Computed values

formula & symmetry & theory & mean distance from the Mg site to its 5 nearest neighbours [Å] \\
\hline
Mg$_2$Mn$_3$O$_8$ & C2/m & DFT (PBEsol) & 2.101 \\